{"formula": "orthorhombic La2MgO4", "sg": "Imma, No. 74", "xc": "vdW-DF-cx", "calculated E_g [eV]": 3.13}